Sn3PO4F3 [No. 146], +1% biaxial strain in the (0001) plane, other dimensions held / GGA-PBE / electron band mass: 0.86 m_0
AlSb [F-43m], -2% uniaxial strain along [111] / PET-MAD-S 1.6 (machine-learned potential) / energy relative to the unstrained structure: 2.782 meV atom⁻¹ / uniaxial stress σ (positive in tension): -1.604 GPa
Sb2Te2Se, sheet, +1% biaxial strain in its plane / GGA-PBE / E_vac − E_CBM: 4.15 eV
WTiO4 [P-6m2], on the lattice of WMoO4 / r²SCAN / calculated VBM–CBM gap: 0.00 eV